Simulation summary

cubic Dy5Lu3Mg2Ir2 (space group F-43m)
functional: DFT-r2SCAN
remark: 4f moments left out
total magnetic moment per atom: 0.00 μB/atom

rhombohedral Pb5Hf4ZrO15 (01-12) surface (space group R3m)
functional: DFT-r2SCAN
surface energy σ: 1.23 J/m²

orthorhombic TeSeO4 (space group Pca2_1)
functional: r2SCAN+rVV10
mass per unit volume: 5.11 g/cc
E_hull (compound itself excluded from the hull): 32 meV/atom
E_coh: 3.68 eV/atom
measured: TeSeO4 (Cc): density = 4.927 g/cm³ (X-ray diffraction)

orthorhombic Be2PN3 (space group Cmc2_1)
functional: DFT-r2SCAN
volume per atom: 7.8 Å³ per atom

Sc16Cu15 (space group Fm-3m), no spin
functional: DFT-r2SCAN
mass per unit volume: 5.16 g/cc
E_coh: 4.20 eV/atom
density of states at the Fermi level: 0.644 per eV per atom

orthorhombic Nb2WO8 (space group Pmn2_1)
functional: DFT-r2SCAN
formation energy per atom: -2.68 eV/atom

(NF4)(AsF6) (space group P4/n)
functional: rev-vdW-DF2
mass per unit volume: 2.87 g/cc

Lu6Hf3N10 (space group C2/m)
functional: DFT-r2SCAN
formation energy per atom: -1.98 eV/atom

Zn2GaPN4 (space group I-4), (110) surface
functional: DFT-r2SCAN
surface energy σ: 2.78 J/m²

cubic K2LiGdH6 (111) surface (space group Fm-3m)
functional: r2SCAN+rVV10
ionization potential (IP): 4.62 eV

hexagonal K3VO4 (potassium orthovanadate) (space group P6_3), (10-10) slab
functional: DFT-r2SCAN
surface energy σ: 0.19 J/m²

monoclinic As2Se3 (arsenic triselenide) (space group Cc)
functional: DFT-HSE06
theoretical band-gap energy: 1.89 eV
measured: As2Se3 (amorphous): optical gap = 1.7 eV (optical absorption edge)

orthorhombic ReOs (space group Pmma)
functional: DFT-r2SCAN
mass per unit volume: 21.84 g/cc
E_hull (compound itself excluded from the hull): -16 meV/atom
E_coh: 7.82 eV/atom
density of states at the Fermi level: 0.65 per eV per atom

monoclinic TaWCN (space group Cm), dilute Cu dopant
functional: DFT-r2SCAN
solution energy of Cu relative to its pure element: 2.93 eV
copper solution energy E_sol at saturation: 2.93 eV
volume change per Cu solute atom: -0.6 Å^3
ΔH_sol(saturation) − ΔH_sol(elemental reference): 0.00 eV

monoclinic Mg3W2TeO12 (space group P2/c), V_O^{0}, oxygen-rich environment
functional: DFT-HSE06
E_form: 2.28 eV

trigonal Fe10Si6B (space group P-31m)
functional: DFT-r2SCAN
volume per atom: 10.8 Å³ per atom